[PET-OMat-S (machine-learned potential)] TaNbN in P3m1, H_i^{0}, 27-atom cell, chemical potentials of the pure elements: defect formation energy = 0.06 eV
[DFT (PBE)] TaPtS2Se2 in P-3m1, neutral Ta vacancy, 24-atom cell, from the pure elements (remark: doubtful: it includes the strain energy of another functional's geometry): defect formation energy = 2.88 eV
[PET-MAD-S 1.6 (machine-learned potential)] W2MoS5Se, neutral S vacancy (site 3 of 5) in a sheet, 27-atom cell, from the pure elements: defect formation energy = 2.81 eV
[DFT (PBE)] Sc3Au3Ga8 in C2/m, V_Sc^{0} (18-fold site), 28-atom cell, chemical potentials of the pure elements: defect formation energy = 1.72 eV
[MACE-MPA-0+D3(BJ) (machine-learned potential)] YNbO4 in P21, V_Nb^{0}, 24-atom cell, chemical potentials of the pure elements: defect formation energy = 12.91 eV
[AM05] ordered Hf0.5Zr0.5Mo2 in F-43m, Mo_Hf^{0}, 24-atom cell, chemical potentials of the pure elements (remark: doubtful: it includes the strain energy of another functional's geometry): defect formation energy = 1.92 eV
[PET-OMat-S (machine-learned potential)] ordered ZnS0.5Se0.5 in P3m1, V_Zn^{0} (site 6 of 6), 36-atom cell, chemical potentials of the pure elements: defect formation energy = 2.88 eV
[DFT (PBE)] cubic Laves phase HfZn2, Zn_Hf^{0}, in the hafnium-rich limit, using a cell of 24 atoms: defect formation energy = 0.67 eV